DFT results

When LiBrO₄·H₂O in C2/c is calculated with r²SCAN, the strongest infrared line is 3654 cm-1, the strongest infrared line's intensity is 534 km/mol, the total infrared intensity is 4301 km/mol and the highest polar longitudinal frequency is 3679 cm-1.